Computed values

According to DFT (PBEsol), technetium palladium oxide (TcPdO4) (P21/c) (+1.5% biaxial strain parallel to (001)) has a D(E) averaged from about 0.4 eV below to about 0.4 eV above E_F of 0.560 states/eV per atom, a strain energy per atom of 3.305 meV atom⁻¹ and a mean in-plane stress σ_∥ (positive = tensile) of 3.410 GPa.
At the DFT-LDA level, bcc vanadium metal (under uniaxial strain of +2.25% in the [111] direction, other dimensions fixed) shows a D(E) averaged from about 0.2 eV below to about 0.2 eV above E_F of 1.758 states/eV per atom, an average v_F of 4.031 10⁵ m/s, a strain energy per atom of 4.469 meV atom⁻¹ and a σ_uniaxial (tensile > 0) of 5.020 GPa.
According to r²SCAN+D3(BJ), CIN (Pmmn) has a shear modulus (VRH average) of 5.29 GPa, a Young's modulus (Voigt–Reuss–Hill average) of 13.50 GPa and a ν (Hill average) of 0.276.
According to HSE06 hybrid DFT, strontium manganese bismuth oxide (Sr3MnBi2O9) (P-3m1) has a D(E) averaged from about 0.4 eV below to about 0.4 eV above E_F of 0.070 states/eV per atom, a spin polarization P close to the Fermi level of 10.21 % and a highest spin magnetic moment among all atomic sites of 3.094 Bohr magnetons.
According to HSE06 hybrid DFT, Mn2CoPtNi2 intermetallic (P4mm) (remark: doubtful: it includes the strain energy of another functional's geometry) has a ΔH_f of -0.24 eV atom⁻¹.
At the DFT (PBEsol) level, potassium iridium sulfide (KIrS2) (R-3m) shows a V/N of 19.4 Å3/atom.
At the PBE0-1/3 level, NaScAs2O7 (C2) (+1% biaxial strain in the (001) plane) shows a calculated E_g^dir of 7.405 eV.
At the WC level, Cu6Sn intermetallic (R-3m) shows a D(E) averaged from about 0.2 eV below to about 0.2 eV above E_F of 0.294 states/eV per atom.
According to DFT (PBEsol), AuSi2 (I4/mmm) has a ΔH_f of 0.36 eV atom⁻¹.
At the MACE-MPA-0 (machine-learned potential) level, sodium potassium niobate (Pmm2) (remark: without LO-TO splitting) shows a top zone-centre optical mode of 858 cm⁻¹.
According to r2SCAN meta-GGA, ScMn2Al5 intermetallic (I4/mmm) (+1.6% biaxial strain parallel to (001)) has a lattice parameter a of 4.039 Å, a unit-cell parameter c of 15.50 Å, a density ρ of 3.804 g/cm3, a mean nearest-neighbour distance of 2.661 Å, a shortest Al–X distance (X in the first shell) of 2.596 Å and a first-shell Al bond distance (max.) of 2.929 Å.
At the DFT (PBEsol) level, Pr2Zr2O5S2 (I4/mmm) (+3% biaxial strain parallel to (001)) shows a V/N of 17.6 Å3/atom.
At the PET-OMat-S (machine-learned potential) level, lanthanum vanadium nickel oxide (La2VNiO6) (R-3) (+0.5% biaxial strain parallel to (0001)) (remark: not the ground state) shows a V/N of 12.3 Å3/atom.
At the PBEsol+DMFT level, copper chromium bromide (Cu2CrBr6) (R3) (lattice parameters set to Cu2CrCl6 values) shows a calculated bandgap of 0.00 eV.
According to MS-PBEl, Ti3InN (Pm-3m) has a V/N of 14.8 Å3/atom.
At the HSE06 hybrid DFT level, copper(II) aluminate (Fd-3m) (remark: doubtful: the run may have ended in a false, metastable or unconverged electronic or spin state) shows a highest spin magnetic moment among all atomic sites of 0.653 Bohr magnetons.